Computed values

Within r2SCAN meta-GGA, KBaSrYTi4O12 (Imm2) is found to have a depth of the self-trapped electron's level of 0.54 eV, an electron self-trapping energy of 0.08 eV and a depth of the level of an electron self-trapped on Ti of 0.54 eV. Within r2SCAN meta-GGA, Li2ZrO3 (C2/c) is found to have a depth of the self-trapped electron's level of 2.12 eV, an electron self-trapping energy of 0.72 eV and a depth of the level of an electron self-trapped on Zr of 2.12 eV.